At the r2SCAN level, an O atom (bonded to 4 In and 1 Zn; to 3 In and 1 Zn without the defect; 3.40 Å from the defect) at an O vacancy holding one H (charge -1; as H on metal; the missing O was bonded to 3 In and 1 Zn; nearest metals In at 1.8 Å, In at 2.3 Å, Zn at 2.7 Å, In at 3.7 Å and In at 3.8 Å) in amorphous indium-zinc oxide (2:1 In:Zn) (remark: not checked against measurements; a learned potential made the glass; it may ionize in a larger cell; metals trap two of the electrons, and in HSE06 such forms are almost never as stable as charge +1; without the cell's charged background, about 0.2 eV higher per unit of positive charge; with the core hole its sign may differ) shows an initial-state O 1s binding-energy shift (relative to its element's mean in the defect-free film) of 0.34 eV and an initial-state O 1s binding-energy shift (relative to the same atom without the defect) of 0.18 eV.

At the r2SCAN level, an O atom (bonded to 4 In; 2.94 Å from the defect) (the higher in shift of 2 such) at an O vacancy holding two H (charge 0; as two H on metals; the missing O was bonded to 4 In; nearest metals In at 2.2 Å, In at 2.2 Å, In at 2.2 Å, In at 2.4 Å and In at 3.7 Å) in amorphous indium-gallium oxide (3:1 In:Ga) (remark: not checked against measurements; a learned potential made the glass; with the core hole its sign may differ) shows an initial-state O 1s binding-energy shift (relative to its element's mean in the defect-free film) of 0.03 eV and an initial-state O 1s binding-energy shift (relative to the same atom without the defect) of 0.01 eV.

At the r2SCAN level, an O atom (bonded to 1 In and 2 Zn; 3.07 Å from the defect) at an O vacancy (charge +2; the missing O was bonded to 2 In and 2 Zn; nearest metals Zn at 2.3 Å, In at 2.3 Å, In at 2.3 Å, Zn at 2.8 Å and Zn at 3.2 Å) in non-crystalline In–Ga–Zn oxide with [In]:[Ga]:[Zn] = 1:1:2 (remark: not checked against measurements; a learned potential made the glass; without the cell's charged background, about 0.2 eV higher per unit of positive charge; with the core hole its sign may differ) shows an initial-state O 1s binding-energy shift (relative to its element's mean in the defect-free film) of -0.03 eV and an initial-state O 1s binding-energy shift (relative to the same atom without the defect) of 0.46 eV.

According to r2SCAN, an O atom (neighbours Ga at 1.85 Å (which has 5 O), Zn at 1.89 Å (4 O), Ga at 1.97 Å (4 O); 2.52 Å from the defect) at an O vacancy holding one H (charge +1; as H on metal; the missing O was bonded to 2 Ga and 1 Zn; nearest metals Ga at 1.6 Å, Zn at 1.9 Å, Ga at 2.1 Å, Zn at 3.4 Å and Zn at 3.7 Å) in amorphous gallium-zinc oxide (2:1 Ga:Zn) (remark: not checked against measurements; a learned potential made the glass; without the cell's charged background, about 0.2 eV higher per unit of positive charge; with the core hole its sign may differ) has an initial-state O 1s binding-energy shift (relative to its element's mean in the defect-free film) of -0.71 eV and an initial-state O 1s binding-energy shift (relative to the same atom without the defect) of -0.40 eV.

According to r2SCAN, an O atom (bonded to 1 In and 2 Ga; 2.84 Å from the defect) at an O vacancy holding one H (charge +1; as H on metal; the missing O was bonded to 1 In and 3 Ga; nearest metals Ga at 1.9 Å, Ga at 2.1 Å, Ga at 2.5 Å, In at 2.5 Å and Ga at 3.2 Å) in non-crystalline In–Ga–Zn oxide with [In]:[Ga]:[Zn] = 1:4:1 (remark: not checked against measurements; a learned potential made the glass; without the cell's charged background, about 0.2 eV higher per unit of positive charge; with the core hole its sign may differ) has an initial-state O 1s binding-energy shift (relative to its element's mean in the defect-free film) of 0.11 eV and an initial-state O 1s binding-energy shift (relative to the same atom without the defect) of 0.12 eV.

At the r2SCAN level, an O atom (bonded to 3 Ga; 2.45 Å from the defect) at an O vacancy with one H 4.0 Å away (charge +1; as H on metal; the missing O was bonded to 3 Ga; the metals nearest to the vacant site are Ga at 1.7 Å, Ga at 2.1 Å, Ga at 2.4 Å, Ga at 3.0 Å and Ga at 3.4 Å) in amorphous gallium-zinc oxide (5:1 Ga:Zn) (remark: not checked against measurements; a learned potential made the glass; includes a lasting rearrangement of the glass; without the cell's charged background, about 0.2 eV higher per unit of positive charge; with the core hole its sign may differ) shows an initial-state O 1s binding-energy shift (relative to its element's mean in the defect-free film) of -0.15 eV and an initial-state O 1s binding-energy shift (relative to the same atom without the defect) of -0.49 eV.

At the r2SCAN level, an O atom (bonded to 1 Ga and 3 Zn; 3.11 Å from the defect) at an O vacancy (charge 0; the missing O was bonded to 1 Ga and 3 Zn; nearest metals Zn at 1.4 Å, Zn at 1.8 Å, Zn at 2.1 Å, Ga at 2.2 Å and Ga at 3.5 Å) in amorphous Ga-Zn oxide (Ga:Zn = 1:1) (remark: not checked against measurements; a learned potential made the glass; with the core hole its sign may differ) shows an initial-state O 1s binding-energy shift (relative to its element's mean in the defect-free film) of 0.26 eV and an initial-state O 1s binding-energy shift (relative to the same atom without the defect) of 0.05 eV.

According to r2SCAN, an O atom (bonded to 4 Zn; 2.63 Å from the defect) at an O vacancy holding one H (charge -1; as H on metal; the missing O was bonded to 4 Zn; nearest metals Zn at 1.6 Å, Zn at 1.8 Å, Zn at 2.1 Å, Zn at 2.3 Å and Zn at 3.1 Å) in amorphous Ga-Zn oxide (Ga:Zn = 1:5) (remark: not checked against measurements; a learned potential made the glass; it may ionize in a larger cell; metals trap two of the electrons, and in HSE06 such forms are almost never as stable as charge +1; without the cell's charged background, about 0.2 eV higher per unit of positive charge; with the core hole its sign may differ) has an initial-state O 1s binding-energy shift (relative to its element's mean in the defect-free film) of -0.16 eV and an initial-state O 1s binding-energy shift (relative to the same atom without the defect) of -0.20 eV.

According to r2SCAN, an O atom (neighbours In at 2.10 Å (which has 5 O), In at 2.13 Å (6 O), Zn at 2.14 Å (5 O), In at 2.18 Å (5 O)) in amorphous indium-zinc oxide (5:1 In:Zn) (defect-free, quenched sample 7) (remark: not checked against measurements; a learned potential made the glass) has an initial-state O 1s binding-energy shift (relative to its element's mean in the defect-free film) of -0.44 eV.

According to r2SCAN, an O atom (neighbours Ga at 1.83 Å (which has 4 O), Ga at 1.91 Å (5 O), Zn at 1.91 Å (4 O); 1.79 Å from the defect) at an O vacancy (charge +2; the missing O was bonded to 1 In, 1 Ga and 1 Zn; nearest metals Zn at 1.7 Å, Ga at 1.9 Å, In at 2.3 Å, Ga at 3.5 Å and Ga at 3.8 Å) in non-crystalline In–Ga–Zn oxide with [In]:[Ga]:[Zn] = 2:3:1 (remark: not checked against measurements; a learned potential made the glass; without the cell's charged background, about 0.2 eV higher per unit of positive charge; with the core hole its sign may differ) has an initial-state O 1s binding-energy shift (relative to its element's mean in the defect-free film) of 0.34 eV and an initial-state O 1s binding-energy shift (relative to the same atom without the defect) of 1.15 eV.

At the r2SCAN level, an O atom (bonded to 3 In and 1 Zn; 2.87 Å from the defect) at an O vacancy holding one H (charge +1; as H on metal; the missing O was bonded to 4 In; nearest metals In at 2.1 Å, In at 2.2 Å, In at 2.3 Å, In at 2.8 Å and In at 3.8 Å) in non-crystalline In–Ga–Zn oxide with [In]:[Ga]:[Zn] = 4:1:1 (remark: not checked against measurements; a learned potential made the glass; without the cell's charged background, about 0.2 eV higher per unit of positive charge; with the core hole its sign may differ) shows an initial-state O 1s binding-energy shift (relative to its element's mean in the defect-free film) of 0.07 eV and an initial-state O 1s binding-energy shift (relative to the same atom without the defect) of 0.28 eV.

According to r2SCAN, an O atom (bonded to 1 Ga and 3 Zn; 3.36 Å from the defect) at an O vacancy (charge +2; the missing O was bonded to 4 Zn; nearest metals Zn at 2.4 Å, Zn at 2.8 Å, Zn at 3.0 Å, Zn at 3.1 Å and Ga at 3.6 Å) in non-crystalline In–Ga–Zn oxide with [In]:[Ga]:[Zn] = 1:3:6 (remark: not checked against measurements; a learned potential made the glass; includes a lasting rearrangement of the glass; without the cell's charged background, about 0.2 eV higher per unit of positive charge; with the core hole its sign may differ) has an initial-state O 1s binding-energy shift (relative to its element's mean in the defect-free film) of 0.52 eV and an initial-state O 1s binding-energy shift (relative to the same atom without the defect) of 0.16 eV.

According to r2SCAN, an O atom (bonded to 3 Ga; 2.67 Å from the defect) at an O vacancy with one H 2.6 Å away (charge -1; as H on metal; the missing O was bonded to 4 Ga; the metals nearest to the vacant site are Ga at 1.5 Å, Ga at 1.8 Å, Ga at 2.3 Å, Ga at 2.3 Å and Ga at 3.3 Å) in amorphous Ga2O3 (remark: not checked against measurements; a learned potential made the glass; metals trap two of the electrons; without the cell's charged background, about 0.2 eV higher per unit of positive charge; with the core hole its sign may differ) has an initial-state O 1s binding-energy shift (relative to its element's mean in the defect-free film) of -0.32 eV and an initial-state O 1s binding-energy shift (relative to the same atom without the defect) of -0.16 eV.

At the r2SCAN level, interstitial H (charge +1) in low-density amorphous InGaZnO4 (4.75 g/cm³) (remark: not checked against measurements; a learned potential made the glass; without the cell's charged background, about 0.2 eV higher per unit of positive charge; with the core hole its sign may differ; some sites aren't minima in HSE06; some sites include a lasting rearrangement of the glass) shows an initial-state O 1s binding-energy shift (averaged over the O other than a hydroxyl's within 4 Å of the defect, relative to the same atoms without it, mean over 33 sites) of 0.15 eV, an initial-state O 1s binding-energy shift (averaged over the O other than a hydroxyl's within 4 Å of the defect, relative to the same atoms without it, lowest of 33 sites) of -0.22 eV and an initial-state O 1s binding-energy shift (averaged over the O other than a hydroxyl's within 4 Å of the defect, relative to the same atoms without it, highest of 33 sites) of 0.30 eV.

According to r2SCAN, an O atom (bonded to 1 In and 3 Zn; 3.33 Å from the defect) at an O vacancy holding two H (charge +2; as one H on metal and a hydroxyl; the missing O was bonded to 2 In and 1 Zn; nearest metals Zn at 1.9 Å, In at 2.0 Å, In at 2.0 Å, In at 3.2 Å and Zn at 3.9 Å) in amorphous indium-zinc oxide (1:2 In:Zn) (remark: not checked against measurements; a learned potential made the glass; without the cell's charged background, about 0.2 eV higher per unit of positive charge; with the core hole its sign may differ) has an initial-state O 1s binding-energy shift (relative to its element's mean in the defect-free film) of 0.36 eV and an initial-state O 1s binding-energy shift (relative to the same atom without the defect) of -0.06 eV.

At the r2SCAN level, an O atom (neighbours Ga at 1.82 Å (which has 4 O), Zn at 2.00 Å (3 O), In at 2.11 Å (5 O), Zn at 2.24 Å (6 O); 2.41 Å from the defect) at an O vacancy holding one H (charge -1; as H on metal; the missing O was bonded to 1 In and 2 Zn; nearest metals Zn at 1.8 Å, In at 1.9 Å, Zn at 1.9 Å, In at 3.1 Å and Ga at 3.5 Å) in non-crystalline In–Ga–Zn oxide with [In]:[Ga]:[Zn] = 3:1:2 (remark: not checked against measurements; a learned potential made the glass; it may ionize in a larger cell; metals trap two of the electrons, and in HSE06 such forms are almost never as stable as charge +1; without the cell's charged background, about 0.2 eV higher per unit of positive charge; with the core hole its sign may differ) shows an initial-state O 1s binding-energy shift (relative to its element's mean in the defect-free film) of -0.24 eV and an initial-state O 1s binding-energy shift (relative to the same atom without the defect) of -0.38 eV.